Simulation summary

We ran r2SCAN on V_O near the a-ZrO<sub>2</sub>/a-Al<sub>2</sub>O<sub>3</sub> interface (mixed Al/Zr coordination (1 Al, 2 Zr), 0.3 Å inside a-Al<sub>2</sub>O<sub>3</sub> from interface 2, E<sub>F</sub> at the top of the a-ZrO<sub>2</sub> valence band, μ set by molecular O<sub>2</sub>) (remark: one site in one model; the defect moves or rebonds away from this site; not converged with the cell's size; a lower structure may be missing; not checked against measurements) and found that its formation energy (charge +2) is -1.51 eV.
When Cl on O's site in amorphous InGaZnO4 of low density (4.75 g/cm³) (at an O site originally bonded to Ga at 1.88 Å, Zn at 2.01 Å, In at 2.26 Å, In at 2.45 Å, Fermi level at the conduction band minimum, against ½Cl2 and ½O2) is calculated with DD-PBE0 (remark: a learned potential made the glass; not checked against measurements; one site in one model), the formation energy (charge +1) is 2.49 eV and the formation energy (charge -1) is 1.26 eV.